{"formula": "PbMgTeO6", "sg": "#163", "xc": "r2SCAN", "heat of formation [eV per atom]": -1.5}
{"formula": "C14H14N2O4Zn", "sg": "P-1", "xc": "r2SCAN+rVV10", "heat of formation [eV per atom]": -0.3}
{"formula": "EuSbO2I", "sg": "#63", "xc": "r2SCAN", "heat of formation [eV per atom]": -2.0}
{"formula": "Fe3Al2B2", "sg": "#65", "xc": "r2SCAN", "heat of formation [eV per atom]": -0.3}
{"formula": "SrNiSnGe2", "sg": "#107", "xc": "r2SCAN", "heat of formation [eV per atom]": -0.4}
{"formula": "Sc4IrCu2Ga", "sg": "#166", "xc": "r2SCAN", "heat of formation [eV per atom]": -0.6}
{"formula": "C11H19NO6", "sg": "#4", "xc": "r2SCAN+rVV10", "heat of formation [eV per atom]": -0.4}
{"formula": "Hg2Te2Cl", "sg": "#2", "xc": "r2SCAN+rVV10", "heat of formation [eV per atom]": -0.4}
{"formula": "Ca3Ag2AuIn3", "sg": "P-62m", "xc": "r2SCAN", "heat of formation [eV per atom]": -0.5}
{"formula": "SnS", "sg": "P-1", "xc": "r2SCAN+rVV10", "heat of formation [eV per atom]": -0.5, "measured": "SnS (Pnma): formation enthalpy -100 kJ/mol, or -0.518 eV/atom (298 K)"}
{"formula": "CaGa2SnO6", "sg": "R-3", "xc": "r2SCAN", "heat of formation [eV per atom]": -2.3}
{"formula": "La3Ag2In7", "sg": "#166", "xc": "r2SCAN", "heat of formation [eV per atom]": -0.5}